Simulation summary

Calculations on Al on In's site next to Si on In's site in bixbyite In2O3 (Ia-3) (charge +1, on the In site with 6 O at 2.18 Å and the In site with 6 O at 2.13 to 2.23 Å) with DFT (r2SCAN) (remark: such values missed their lab check, which had only other elements) yield an In 3d EB(defective) − EB(pristine) in the initial-state picture for an atom 2.7 Å from the defect centre of 0.31 eV, an In 3d EB(defective) − EB(pristine) in the initial-state picture for an atom 3.4 Å from the defect centre of 0.48 eV, an In 3d EB(defective) − EB(pristine) in the initial-state picture for an atom 4.1 Å from the defect centre of 0.48 eV, a mean initial-state In 3d binding energy shift of 2 atoms at 4.4 Å from the defect centre, relative to the pristine crystal of 0.28 eV, an In 3d EB(defective) − EB(pristine) in the initial-state picture for an atom 4.9 Å from the defect centre of 0.63 eV and an In 3d EB(defective) − EB(pristine) in the initial-state picture for an atom 5.1 Å from the defect centre of 0.23 eV.
Calculations on the manganese–lutetium neutral-atom pair in isolation (b = 0 trajectory on the lowest electronic state found, as a function of relative translational energy) with scalar-relativistic LDA (remark: not checked against measurements) yield a distance of closest approach at 1000 eV of 0.623 Å and a distance of closest approach at 3000 eV of 0.4514 Å.
With DD-PBE0 on HSE06 geometries, we obtain for a titanium-on-silicon substitution in beta-silicon nitride (charge state -2, S = 1, approximately Cs symmetry) a total spin population on the N atoms of 0.31 electrons, a total spin population on the Si atoms of 0.22 electrons and a total spin population on the Ti atoms of 1.47 electrons.
Calculations on NiSi (Pnma) (MnP-type structure, axes b < a < c, in tension along [011], other stresses relaxed) with DFT (r2SCAN) (remark: the structure may change to another form before the highest stress; past the peak, where the crystal may have given way) yield a transverse strain ε⊥ orthogonal to [100] and the load under an applied tensile strain of 19.7% of -3.8 %.
With RPBE ΔSCF on r2SCAN+rVV10 geometries, we obtain for an N atom (bonded to C and N, and to Ru of the surface) of intact adsorbed 1,2,4-triazole on adsorbate-free Ru (0001) facet (adsorption density 0.99 nm⁻²) (remark: its lab check passed, but had no case like this) a N 1s core-electron binding energy (CEBE) from EF on a scale anchored to one measured line of 398.87 eV.
Calculations on an O atom (bonded to 1 In, 2 Ga and 1 Zn; to 1 In and 2 Zn without the defect; 3.46 Å from the defect) at interstitial H (charge -1; as a hydroxyl; nearest metals In at 2.5 Å, Zn at 2.5 Å, In at 2.9 Å, Zn at 3.0 Å and In at 3.2 Å) in a-In–Ga–Zn–O with cation ratio In:Ga:Zn = 2:2:1 with DFT (r2SCAN) (remark: not checked against measurements; a learned potential made the glass; metals trap two of the electrons, and in HSE06 such forms are almost never as stable as charge +1; includes a lasting rearrangement of the glass; without the cell's charged background, about 0.2 eV higher per unit of positive charge; with the core hole its sign may differ) yield an initial-state ΔBE(O 1s) vs. the O mean in the defect-free film of -0.47 eV and an O 1s binding energy shift without final-state effects, relative to the same atom in the absence of the defect of -0.13 eV.
With rev-vdW-DF2, we obtain for one Co atom adsorbed on O-covered TiN(111) (1 ML O at the positions of the next N plane) (remark: the same calculation in r2SCAN+rVV10 missed its lab check on metal adatoms; an idealized termination) an atomic adsorption energy with respect to the isolated atom (negative means binding) of -2.845 eV.
With TASK, we obtain for an As dangling bond with one As, one Ga and one In back-bond near the Al2O3/As-terminated In0.5Ga0.5As(001) interface (d = 0.9 Å into In0.5Ga0.5As, interface 1: upper As-term. In0.5Ga0.5As(001)/Al2O3) (remark: one site in one model; the carrier is trapped on other atoms nearby; the same calculation in HSE06 failed its lab check on Si and SiC) a trap energy ET − EV for the 0/-1 transition, with respect to the In0.5Ga0.5As valence band of 0.04 eV.
Calculations on Cu(111): cyclo[CH2CH2CH2CH2CH2CH2]* → cyclo[CH2CH2CH2CH2CH2CH]* + H* with RPBE//rev-vdW-DF2 (remark: not checked against measurements) yield a reaction energy for separately adsorbed reactants and products of 1.33 eV.
Calculations on a 2-atom Rh cluster on bare GaAs(110) (lowest form found, including any reaction with the surface) with rev-vdW-DF2 (remark: the same calculation in r2SCAN+rVV10 missed its lab check; an atom lies within the surface; it reacts with the surface, and a lower structure may well be missing) yield a −E_form per atom of the adsorbed cluster, relative to isolated adatoms (positive = stable) of 0.25 eV, a formation energy per metal atom (reference: bulk metal) of 1.04 eV and an Eb/n relative to isolated gas-phase atoms (positive = bound) of 5.07 eV.
Calculations on the reaction O(surface) + H2S(g) → S(surface) + H2O(g) on pristine a-InGaZnO4 after substitution of S for 1.7 O/nm² (1.16 nm² supercell) with r2SCAN+rVV10 (remark: not checked against measurements; one patch of a glass that a learned potential made) yield a mean differential reaction energy over the range from zero to this coverage of -1.39 eV and an average reaction energy from 0.9 per nm² to this coverage of -1.34 eV.
With ωB97M-V//ωB97X-D3(BJ), we obtain for the protolytic elimination of HCl from MoCl4 + HCOOH to form Mo(HCOO)Cl3 in the gas phase a quantum tunnelling correction factor at 100 °C from the Eckart model for the highest transition state of 1, a quantum tunnelling correction factor at 200 °C from the Eckart model for the highest transition state of 1, a quantum tunnelling correction factor at 300 °C from the Eckart model for the highest transition state of 1 and a quantum tunnelling correction factor at 400 °C from the Eckart model for the highest transition state of 1.
With B3LYP-D4/C-PCM, we obtain for the transition state in the aqueous cleavage of the P-F bond of [PH(O)2-F]⁻ by OH⁻ (3 further explicit waters, etchant at 1 mol/L, direct path with no adduct; at this point: P-O forms and P-F breaks) (remark: continuum solvation is poor at so high a charge) a P-F bond distance (bond to the leaving group) of 1.765 Å, a magnitude of the unstable-mode frequency of 190 cm⁻¹, an incipient P–O bond length of 2.099 Å and a bond angle between the attacking and departing groups of 165 °.
With RPBE//r2SCAN+rVV10, we obtain for the reaction OH(surface) + 1/2 Cl2(g) → Cl(surface) + 1/2 O2(g) + 1/2 H2(g) on hydroxylated bixbyite Y2O3(111) (3.1 bridging OH nm⁻²) after exchange of 3.1 OH nm⁻² for Cl (1.94 nm² supercell) (remark: not checked against measurements) a mean differential reaction energy over the range from zero to this coverage of 0.87 eV.
Calculations on an In atom (bonded to 5 O at 2.06 to 2.27 Å) in amorphous In-Ga-Zn oxide (In:Ga:Zn = 3:1:1) (defect-free, quenched sample 3) with r2SCAN with semicore states (remark: such values missed their lab check, which had only other elements; a learned potential made the glass; the sign means little, as η is near 1) yield a ¹¹⁵In quadrupolar coupling constant C_Q of 274 MHz.
Calculations on a Ga atom (bonded to 4 O; 3.56 Å from the defect) at interstitial H (charge +1; as a hydroxyl; nearest metals Ga at 2.5 Å, Ga at 2.7 Å, Ga at 2.8 Å, Ga at 2.8 Å and Ga at 2.8 Å) in glassy Ga2O3 with HSE06 on r2SCAN geometries (remark: such values missed their lab check; a learned potential made the glass) yield a nuclear quadrupole coupling constant C_Q of ⁷¹Ga of -11.9 MHz.
With PBEsol on r2SCAN geometries, we obtain for Nb substituting for Ru at the (112) antiphase boundary in ruthenium aluminide (RuAl) (Pm-3m) (R = 1/2[11-1], after in-plane sliding away from the ideal structure) (remark: not checked against measurements) a segregation energy at the site closest to the fault plane (negative = bound) of -1.011 eV.
Calculations on polar orthorhombic (Pca21) ZrO2 with Gd on 12.5% of the cation sites and Nb on 12.5% of the cation sites (stress-free, one quasi-random Zr24Gd4Nb4O64 cell, lowest unconstrained path found for polarization reversal in 32 formula units) with DFT (PBEsol) (remark: not checked against measurements; the saddle is unconfirmed) yield a ferroelectric switching barrier of 10.5 meV per formula unit.
With PBE0-D3(BJ)/SMD//B3LYP-D4 with no outer waters, we obtain for the conversion of [Ni(H2O)6]²⁺ to the neutral complex [Ni(HPO4)(H2O)5] in aqueous solution by uptake of HPO4²⁻ and loss of H2O (ligand, in any protonation state: phosphate) (remark: the same calculation in ωB97M-V/SMD missed its lab check; the method's mean absolute error on like measurements is 8.8 log units) a log K for binding at 25 °C of 15.1.
Calculations on inward diffusion of B at the Ru/Si-terminated CsCl-type RuSi(110) surface (boron at 1.4 atoms per nm², moving from its lowest energy minimum at depths up to 2.15 Å to its lowest at depths of 2.15 to 4.3 Å) with r2SCAN+rVV10 + harmonic transition-state theory on rescaled rev-vdW-DF2 geometries and vibrations (remark: not checked against measurements; a host atom moved far off its site) yield a log10 k (k in s⁻¹) at 200 °C of -22.2, a log10 k (k in s⁻¹) at 300 °C of -16.1 and a log10 k (k in s⁻¹) at 400 °C of -11.9.
With DFT (PBEsol), we obtain for Ni5Al3 as a non-crystalline solid (rapidly cooled from the liquid state) (remark: a learned potential made the glass) an Al–Al distance of closest approach of 2.52 Å, a shortest Al–Ni nearest-neighbor distance of 2.21 Å and a Ni–Ni distance of closest approach of 2.24 Å.
Calculations on interstitial C in wurtzite AlN (P63mc) (net spin 0 μB at charge +4 and 1 μB at charge +3) with HISS (remark: one charge is never the lowest (negative U); the same atoms are lower as another defect; an unsure charge correction; such values missed their lab check) yield a photon energy of vertical emission on electron capture at charge +4, if radiative of 3.60 eV, a vertical absorption energy for exciting an electron from the defect at charge +3 to the conduction band of 6.55 eV, a vertical transition energy for radiative hole capture, initial charge state +3 of 0.07 eV and a vertical excitation energy from the VBM to the defect level, initial charge state +4 of 3.02 eV.
Calculations on P42/nmc tetragonal HfO2 containing 6.25% cerium on the metal sites (film constrained in plane to the (111) net of the polar phase, biaxially strained by -2%, own lowest-energy orientation, alloy modeled by one Hf30Ce2O64 SQS) with DFT (r2SCAN) (remark: not checked against measurements; the tetragonal cell is distorted, and is tetragonal only on average) yield a mean high-frequency relative permittivity of 4.73.
With PBE0-D3(BJ)//ωB97X-D3(BJ), we obtain for the electron-impact fragmentation of CH2FCN gas into the cation CHFCN⁺ and the atomic anion H⁻ (parent molecule: fluoroacetonitrile) (remark: not checked against measurements) a thermochemical threshold Eth(0 K) of 13.06 eV.